bare α-quartz SiO2(0001), closed by siloxane bridges, reaction HfCl4 → HfCl3* + Cl* (dissociative adsorption), slab model with a 1.44 nm² lateral cell by rev-vdW-DF2//r2SCAN+rVV10 (remark: r2SCAN+rVV10 missed its lab check on barriers; a lower path may exist; may be largely strain; the saddle may be that of another motion) -> activation barrier from the adsorbed state 3.93 eV, ETS relative to separated reactants 3.60 eV, reverse barrier height Eb,rev 0.57 eV, ΔE‡_overall, largest rise from any state to a subsequent one 3.93 eV
otherwise H-passivated Si(001)-2×1 surface, reaction PH2C(CH3)3(g) → PHC(CH3)3* + H* (dissociative adsorption) at the two atoms of one dimer (bare Si and bare Si), slab model with a 2.36 nm² lateral cell by rev-vdW-DF2//r2SCAN+rVV10 (remark: r2SCAN+rVV10 missed its lab check on barriers) -> activation barrier from the adsorbed state 0.56 eV, ETS relative to separated reactants -0.92 eV, reverse barrier height Eb,rev 1.49 eV